Calculated properties

r²SCAN+rVV10 with HSE06 band edges run on Fm-3m CaF2(110) on R-3c Ba3W2O9(11-23) finished: VBO (CaF2 − Ba3W2O9) = -2.38 eV, CBO (CaF2 − Ba3W2O9) = 2.18 eV
r²SCAN+rVV10 with HSE06 band edges run on NaBr(100)/ScNiSb(110) heterojunction finished: VBO (NaBr − ScNiSb) = -4.89 eV, CBO (NaBr − ScNiSb) = 0.0835 eV
r²SCAN+rVV10 run on PrOBr(001)/CdTe(100) finished: work of separation (WoS) = 0.186 J/m^2, shortest nearest-neighbor distance across the interface = 3.22 Å, interface dipole = -0.350 eV
r²SCAN+rVV10 run on AlF3(0001)/hexagonal MoS2(0001) finished: work of separation (WoS) = 0.176 J/m^2, shortest nearest-neighbor distance across the interface = 2.99 Å, interface dipole = -0.0412 eV
r²SCAN+rVV10 with HSE06 band edges run on SnO2(100)/GdNbO4(110) heterojunction (remark: 4f levels left out) finished: VBO (SnO2 − GdNbO4) = -0.864 eV, CBO (SnO2 − GdNbO4) = -3.20 eV
r2SCAN run on Ca2Bi2O7 (P3121) finished: calculated E_g^dir = 0.83 eV, calculated band gap with SOC = 0.86 eV
r²SCAN+rVV10 with HSE06 band edges run on NiSi2(110) deposited on InPS4(100) (remark: this method failed a lab check: a barrier's change between two metals on one substrate) finished: electron injection barrier = 1.28 eV, hole injection barrier = 2.18 eV
r²SCAN+rVV10 run on Nb(110)/SrTiO3(100) (remark: this method failed a lab check: work of separation) finished: work of separation (WoS) = 2.83 J/m^2
r²SCAN+rVV10 with HSE06 band edges run on Fm-3m Au(100) on Pn-3m SiC2N4(100) (remark: this method failed a lab check: a barrier's change between two metals on one substrate) finished: electron injection barrier = 3.74 eV, hole injection barrier = 1.83 eV
r²SCAN+rVV10 with HSE06 band edges run on Mo2N(001) deposited on AlN(10-10) (remark: this method failed a lab check: a barrier's change between two metals on one substrate) finished: electron injection barrier = 2.86 eV, hole injection barrier = 2.78 eV
r²SCAN+rVV10 with HSE06 band edges run on Co2FeAl(100) deposited on LiOH(001) (remark: this method failed a lab check: a barrier's change between two metals on one substrate) finished: electron injection barrier = 1.91 eV, hole injection barrier = 4.28 eV
r²SCAN+rVV10 run on Rh(110)/WC(10-10) finished: work of separation (WoS) = 4.67 J/m^2, shortest nearest-neighbor distance across the interface = 1.95 Å, Φ(Rh) − Φ(WC) = -0.798 eV
r²SCAN+rVV10 with HSE06 band edges run on La2O2S(0001)/LaBr3(10-10) heterojunction finished: VBO (La2O2S − LaBr3) = 2.14 eV, CBO (La2O2S − LaBr3) = 1.82 eV
r²SCAN+rVV10 with HSE06 band edges run on RbH(110)/Bi2Te2Se(0001) heterojunction finished: VBO (RbH − Bi2Te2Se) = 0.481 eV, CBO (RbH − Bi2Te2Se) = 4.09 eV
r²SCAN+rVV10 run on AlF3(0001)/rhombohedral Al2O3(0001), fit 2 finished: work of separation (WoS) = 1.03 J/m^2, shortest nearest-neighbor distance across the interface = 1.77 Å, interface dipole = 1.05 eV
r²SCAN+rVV10 with HSE06 band edges run on PtIn2(111) deposited on ZnSe(110) (remark: this method failed a lab check: a barrier's change between two metals on one substrate) finished: electron injection barrier = 1.14 eV, hole injection barrier = 1.20 eV
r²SCAN+rVV10 run on Mo(100)/HfN(100) finished: work of separation (WoS) = 5.94 J/m^2, shortest nearest-neighbor distance across the interface = 2.18 Å, Φ(Mo) − Φ(HfN) = 1.68 eV
r²SCAN+rVV10 run on Pd3Sn(100)/ZrCoBi(100) (remark: this method failed a lab check: work of separation) finished: work of separation (WoS) = 3.33 J/m^2
r²SCAN+rVV10 with HSE06 band edges run on NaF(100)/NaLuS2(0001) heterojunction finished: VBO (NaF − NaLuS2) = -4.05 eV, CBO (NaF − NaLuS2) = 1.54 eV
r2SCAN run on ErTaIr6 (P4/mmm), (111) surface finished: workfunction = 4.36 eV
r²SCAN+rVV10 with HSE06 band edges run on monoclinic Al2O3(100)/CrN(100) heterojunction finished: VBO (Al2O3 − CrN) = -3.23 eV, CBO (Al2O3 − CrN) = 1.79 eV
a dielectric-dependent hybrid + SOC run on PbSnO3/Pb0.5Ba0.5HfO3 heterojunction (substrate: Pb0.5Ba0.5HfO3(001)) (remark: this method failed a lab check: barrier for electrons) finished: CBO (Pb0.5Ba0.5HfO3 − PbSnO3) = 1.51 eV
r²SCAN+rVV10 run on LaBr2 bilayer finished: reversible work of separation per unit interface area = 0.193 J/m^2, shear stiffness K_s = 10.6 GPa/nm, vertical gap between the layers' outermost atomic centres = 3.09 Å
HSE06 + SOC run on Si/Si0.4375Ge0.5625 on Si0.75Ge0.25(001) finished: CBO (Si0.4375Ge0.5625 − Si) = 0.354 eV, VBO (Si − Si0.4375Ge0.5625) = -0.461 eV, calculated E_g(Si) = 0.961 eV, calculated E_g(Si0.4375Ge0.5625) = 0.854 eV